## LaRhSn3 [I4mm]
PBEsol results
basal-plane ρλ: 25.09 10⁻¹⁶ Ω m²
ρ × λ parallel to the c axis: 21.41 10⁻¹⁶ Ω m²
Hill-averaged Poisson ratio: 0.348
longitudinal sound speed in the polycrystalline material: 3.907 km/s
speed of sound (shear waves, polycrystal): 1.886 km/s
θD from the mean sound velocity: 217.5 K